First-principles data

hybrid DFT (HSE06) predicts that the (100) surface plane of Ta₄Ga₂C [Pbam] (10.8 Å slab) has a calculated energy gap of 0.00 eV.
hybrid DFT (HSE06) predicts that the (100) surface plane of ordered CdSe₀.₅Te₀.₅ [P4/nmm] (8.3 Å slab) has an ionization energy of 5.34 eV.